Calculated properties

compound & space group & method & mean distance from the Np site to its 6 nearest neighbours [Å] \\
\hline
KNaNpCl6 & Cm & PBEsol & 2.583 \\